crystal  symmetry  method  formation energy [eV per atom]
K₂AgGa₃F₁₂  R3̄m, rhombohedral  r2SCAN  -2.78
KCdMnCl₅  C2/c, monoclinic  r²SCAN+U+rVV10  -1.66
SrMg₂BiSb  P3m1, trigonal  r²SCAN+rVV10  -0.84
LaRh₂PtB  P4/mmm, tetragonal  r2SCAN  -0.80
KNa₃Au₂P₂  Pm, monoclinic  r2SCAN  -0.55
C₂₀H₂₅NO₄  P1, triclinic  r²SCAN+rVV10  -0.23
BaIr₂In₂  I4/mmm, tetragonal  r2SCAN  -0.39
CsTlInH  Imm2, orthorhombic  r²SCAN+rVV10  -0.16
Ag₄Au₂Ga  P1̄, triclinic  r2SCAN  -0.05
Rb₂TlAcF₈  P2/m, monoclinic  r2SCAN  -3.17
6H-CsNiF₃  -  r²SCAN+U  -2.61
LuNiSn₄  Cmmm, orthorhombic  r2SCAN  -0.27
Rb₄Ce₃NpTe₈  R3̄m, rhombohedral  r²SCAN+rVV10  -1.61
Y₃Au₂In₂  Cmmm, orthorhombic  r2SCAN  -0.78
C₃H₃InO₆  P6₃, hexagonal  r²SCAN+rVV10  -1.11
Co2MnTe3  P21/m  r²SCAN+rVV10  -0.17
Tl₂PuSe₃  P2₁/m, monoclinic  r²SCAN+rVV10  -1.04
AgTeO₃  P2₁/c, monoclinic  r2SCAN  -0.80
beta-CsBiS2  P21/c  r²SCAN+rVV10  -0.91
PuClF₂  Cmcm, orthorhombic  r²SCAN+U  -3.63
AgPdInF₆  P4₂nm, tetragonal  r2SCAN  -1.95
TaRuSe₄  Pmn2₁, orthorhombic  r²SCAN+rVV10  -0.72
GdCoOs  Imma  r2SCAN  -0.21
PtAg₄Au  C2/m, monoclinic  r2SCAN  -0.05
BiMgPuO₆  P3̄1c, trigonal  r2SCAN  -2.19
BaSrFe4O8  Cmc21  r²SCAN+U  -2.16
Pt9GaAl2  P4/mmm  r2SCAN  -0.64
AcPdSbH  P3m1, trigonal  r2SCAN  -0.97
alpha-CoV2O6  C2/m  r²SCAN+U  -2.12
Hf₂BCl₂  R3̄m, rhombohedral  r²SCAN+rVV10  -1.62
CsGaAsH  P3m1  r²SCAN+rVV10  -0.49
KIn₃Cl₆  P2₁/c, monoclinic  r²SCAN+rVV10  -1.45